A Ga atom (bonded to 4 O; 3.28 Å from the defect) at an O vacancy holding one H (charge +1; as H on metal; the missing O was bonded to 2 Ga and 2 Zn; nearest metals Zn at 1.8 Å, Ga at 1.9 Å, Ga at 2.4 Å, Zn at 2.4 Å and Ga at 3.5 Å) in non-crystalline In–Ga–Zn oxide with [In]:[Ga]:[Zn] = 1:3:6 was studied in r²SCAN (remark: such values missed their lab check; a learned potential made the glass), where its ⁷¹Ga quadrupole coupling C_Q (eQV_zz/h) equals -17.7 MHz and its EFG asymmetry parameter η equals 0.80.
A Ga atom (bonded to 4 O; 3.28 Å from the defect) at an O vacancy (charge 0; the missing O was bonded to 4 In; nearest metals In at 1.7 Å, In at 2.1 Å, In at 2.1 Å, In at 2.3 Å and Ga at 3.3 Å) in non-crystalline In–Ga–Zn oxide with [In]:[Ga]:[Zn] = 3:2:1 was studied in LAK on r2SCAN geometries (remark: such values missed their lab check; a learned potential made the glass), where its ⁷¹Ga quadrupole coupling C_Q (eQV_zz/h) equals -17.7 MHz.
Within LAK on r2SCAN geometries, a Ga atom (bonded to 5 O; to 4 O without the defect; 2.39 Å from the defect) at an O vacancy (charge +2; the missing O was bonded to 1 Ga and 2 Zn; nearest metals Zn at 1.9 Å, Ga at 2.4 Å, Zn at 2.4 Å, Ga at 2.7 Å and Zn at 2.8 Å) in amorphous gallium zinc oxide with an atomic Ga:Zn ratio of 1:1 (remark: such values missed their lab check; a learned potential made the glass) is found to have a ⁷¹Ga quadrupole coupling C_Q (eQV_zz/h) of -24.2 MHz.
A Ga atom (bonded to 4 O; 2.52 Å from the defect) at interstitial H (charge +1; as a hydroxyl; nearest metals Ga at 2.5 Å, In at 2.6 Å, Ga at 2.6 Å, In at 2.6 Å and Ga at 2.7 Å) in amorphous In-Ga oxide (In:Ga = 1:5) was studied in HSE06 on r2SCAN geometries (remark: such values missed their lab check; a learned potential made the glass), where its ⁷¹Ga quadrupole coupling C_Q (eQV_zz/h) equals 23.0 MHz.
Within r2SCAN with semicore states, a Ga atom (bonded to 4 O at 1.78 to 1.89 Å) in amorphous gallium zinc oxide with an atomic Ga:Zn ratio of 1:2 (quenched, defect-free, sample ID 5) (remark: such values missed their lab check; a learned potential made the glass) is found to have a ⁷¹Ga quadrupole coupling C_Q (eQV_zz/h) of 28.3 MHz.
Within LAK on r2SCAN geometries, a Ga atom (bonded to 4 O at 1.82 to 1.87 Å) (the lower in coupling of 2 such) in amorphous gallium zinc oxide with an atomic Ga:Zn ratio of 5:1 (quenched, defect-free, sample ID 7) (remark: such values missed their lab check; a learned potential made the glass) is found to have a ⁷¹Ga quadrupole coupling C_Q (eQV_zz/h) of -10.8 MHz.
Within r²SCAN, a Ga atom (bonded to 4 O; to 5 O without the defect; 2.43 Å from the defect) at an O vacancy holding one H (charge +1; as H on metal; the missing O was bonded to 2 In and 2 Ga; nearest metals In at 2.1 Å, Ga at 2.2 Å, Ga at 2.4 Å, In at 2.5 Å and Zn at 2.9 Å) in non-crystalline In–Ga–Zn oxide with [In]:[Ga]:[Zn] = 2:3:1 (remark: such values missed their lab check; a learned potential made the glass) is found to have a ⁷¹Ga quadrupole coupling C_Q (eQV_zz/h) of 23.8 MHz and an EFG asymmetry parameter η of 0.36.
A Ga atom (bonded to 4 O; 3.55 Å from the defect) at an O vacancy (charge +2; the missing O was bonded to 3 Ga; nearest metals Ga at 1.9 Å, Ga at 2.1 Å, Ga at 2.4 Å, Ga at 3.3 Å and Ga at 3.3 Å) in amorphous In-Ga-Zn oxide (In:Ga:Zn = 1:3:2) was studied in HSE06 on r2SCAN geometries (remark: such values missed their lab check; a learned potential made the glass; includes a lasting rearrangement of the glass), where its ⁷¹Ga quadrupole coupling C_Q (eQV_zz/h) equals 21.5 MHz.
Within HSE06 on r2SCAN geometries, a Ga atom (bonded to 4 O; 3.33 Å from the defect) at an O vacancy holding one H (charge -1; as H on metal; the missing O was bonded to 3 Ga; nearest metals Ga at 1.6 Å, Ga at 1.9 Å, Ga at 2.1 Å, Ga at 3.2 Å and Ga at 3.4 Å) in non-crystalline Ga₂O₃ (remark: such values missed their lab check; a learned potential made the glass; metals trap two of the electrons) is found to have a ⁷¹Ga quadrupole coupling C_Q (eQV_zz/h) of 34.3 MHz.
A Ga atom (neighbours O at 1.84, 1.86, 1.97 and 2.06 Å; H at 1.66 Å; nearest metal In at 3.20 Å; 1.66 Å from the defect) at an O vacancy with one H 3.9 Å away (charge -1; as H on metal; the missing O was bonded to 1 In, 2 Ga and 1 Zn; the metals nearest to the vacant site are Ga at 1.8 Å, In at 2.0 Å, In at 2.2 Å, Zn at 2.5 Å and In at 3.2 Å) in amorphous In-Ga-Zn oxide (In:Ga:Zn = 1:2:1) was studied in r²SCAN (remark: such values missed their lab check; a learned potential made the glass; the structure isn't a minimum in HSE06; metals trap two of the electrons, and in HSE06 such forms are almost never as stable as charge +1; the sign means little, as η is near 1), where its ⁷¹Ga quadrupole coupling C_Q (eQV_zz/h) equals 19.3 MHz and its EFG asymmetry parameter η equals 0.89.
Within LAK on r2SCAN geometries, a Ga atom (bonded to 4 O; 3.67 Å from the defect) at an O vacancy with one H 2.2 Å away (charge -1; as H on metal; the missing O was bonded to 1 In, 1 Ga and 1 Zn; the metals nearest to the vacant site are In at 1.6 Å, Ga at 1.7 Å, Zn at 2.5 Å, Zn at 2.7 Å and Ga at 3.7 Å) in amorphous InGaZnO4 (remark: such values missed their lab check; a learned potential made the glass; metals trap two of the electrons, and in HSE06 such forms are almost never as stable as charge +1) is found to have a ⁷¹Ga quadrupole coupling C_Q (eQV_zz/h) of -13.2 MHz.
A Ga atom (with a share of the trapped electrons; neighbours O at 1.84, 1.87 and 1.87 Å; nearest metal In at 2.60 Å; 3.5 Å from the defect) at an O vacancy holding one H (charge -1; as H on metal; the missing O was bonded to 4 In; nearest metals In at 2.2 Å, In at 2.3 Å, In at 2.5 Å, In at 2.6 Å and Ga at 3.5 Å) in non-crystalline In–Ga–Zn oxide with [In]:[Ga]:[Zn] = 3:1:1 was studied in HSE06 on r2SCAN geometries (remark: such values missed their lab check; a learned potential made the glass; it may ionize in a larger cell; metals trap two of the electrons, and in HSE06 such forms are almost never as stable as charge +1; the sign means little, as η is near 1), where its ⁷¹Ga quadrupole coupling C_Q (eQV_zz/h) equals -18.0 MHz and its EFG asymmetry parameter η equals 0.96.